DFT results

Within PBE0-D3(BJ)//ωB97X-D3(BJ), the gas-phase dissociative ionization e⁻ + TeMe(SMe) → TeMe⁺ + SMe + 2 e⁻ (remark: not checked against measurements) is found to have a thermochemical threshold at 0 K of 10.48 eV.

the reaction NHF₂(g) + e⁻ → NF₂⁺(g) + H(g) + 2e⁻ was studied in PBE0-D3(BJ)//ωB97X-D3(BJ) (remark: not checked against measurements), where its thermochemical threshold at 0 K equals 14.62 eV.

Within B2GP-PLYP-D3(BJ)//ωB97X-D3(BJ), the gas-phase dissociative ionization e⁻ + AlCl2(Me-amd) → AlCl(Me-amd) + Cl⁺ + 2 e⁻ (Me-amd: N,N'-dimethylacetamidinato) (remark: not checked against measurements) is found to have a thermochemical threshold at 0 K of 18.21 eV.

the electron-induced dipolar dissociation of gaseous CH<sub>2</sub>FI into H⁻ and CHFI⁺ was studied in ωB97M-V//ωB97X-D3(BJ) (remark: not checked against measurements), where its thermochemical threshold at 0 K equals 11.51 eV.

Within ωB97M-V//ωB97X-D3(BJ), the electron-impact fragmentation of Cr(CO)<sub>6</sub> gas into the anion Cr(CO)<sub>5</sub>⁻ and the cation CO⁺ (remark: not checked against measurements) is found to have a thermochemical threshold at 0 K of 13.97 eV.

the gas-phase dissociative ionization e⁻ + Zn(OEt)2 → Zn(OEt) + OEt⁺ (rearranged) + 2 e⁻ was studied in ωB97M-V//ωB97X-D3(BJ) (remark: not checked against measurements), where its thermochemical threshold at 0 K equals 9.79 eV.

Within B2GP-PLYP-D3(BJ)//ωB97X-D3(BJ), electron-impact production of Br⁺ from gaseous CoBr with neutral Co and 2 free electrons in the final state (remark: not checked against measurements; the double hybrid and the other functionals disagree; includes a large, rough spin-orbit shift; spin-contaminated; an electronic state is unsure) is found to have a thermochemical threshold at 0 K of 14.35 eV.

Within B2GP-PLYP-D3(BJ)//ωB97X-D3(BJ), the gas-phase dissociative electron attachment e⁻ + RhCp(CO)(N2) → RhCp(N2)⁻ + CO (remark: not checked against measurements) is found to have a thermochemical threshold at 0 K of 1.17 eV.

dissociative electron attachment to gas-phase ZnH(SiH<sub>3</sub>) yielding Zn(SiH<sub>3</sub>)⁻ + H was studied in r²SCAN-D4//ωB97X-D3(BJ) (remark: not checked against measurements), where its thermochemical threshold at 0 K equals 1.95 eV.

Within PBE0-D3(BJ)//ωB97X-D3(BJ), the gas-phase dissociative ionization e⁻ + GeFCl3 → GeCl3 + F⁺ + 2 e⁻ (remark: not checked against measurements) is found to have a thermochemical threshold at 0 K of 22.33 eV.

the gas-phase dissociative ionization e⁻ + CdMe → Cd + CH3⁺ + 2 e⁻ was studied in ωB97M-V//ωB97X-D3(BJ) (remark: not checked against measurements), where its thermochemical threshold at 0 K equals 10.20 eV.

Within PBE0-D3(BJ)//ωB97X-D3(BJ), the gas-phase dissociative electron attachment e⁻ + CHF2CH2 → CH2=CF2 + H⁻ (parent molecule: 2,2-difluoroethyl radical) (remark: not checked against measurements) is found to have a thermochemical threshold at 0 K of 0.95 eV.

Within ωB97M-V//ωB97X-D3(BJ), the gas-phase dissociative ionization e⁻ + Si(iPr)3 → Si(iPr)2 + iPr⁺ + 2 e⁻ (remark: not checked against measurements) is found to have a thermochemical threshold at 0 K of 9.47 eV.

Within B2GP-PLYP-D3(BJ)//ωB97X-D3(BJ), the gas-phase electron-impact dissociative ionization Ru(OH)<sub>4</sub> + e⁻ → OH⁺ + Ru(OH)<sub>3</sub> + 2e⁻ (remark: not checked against measurements) is found to have a thermochemical threshold at 0 K of 15.85 eV.

Within r²SCAN-D4//ωB97X-D3(BJ), the gas-phase dissociative electron attachment e⁻ + SbH2Et → SbH2⁻ + C2H5 (remark: not checked against measurements) is found to have a thermochemical threshold at 0 K of 0.75 eV.

electron-impact production of Cl⁺ from gaseous HfCl with neutral Hf and 2 free electrons in the final state was studied in B2GP-PLYP-D3(BJ)//ωB97X-D3(BJ) (remark: not checked against measurements; spin-contaminated; an atom's spin-orbit lowering may be too small), where its thermochemical threshold at 0 K equals 17.97 eV.